DFT results

| Compound | Symmetry | Case | Functional | Calculated band gap Eg [eV] | experiment |
|---|---|---|---|---|---|
| w-BN | P63mc | -3% biaxial strain in the (10-10) plane | DFT (r2SCAN) | 5.6 | unstrained BN (phase not stated): band gap = 6.4 eV (300 K, indirect) |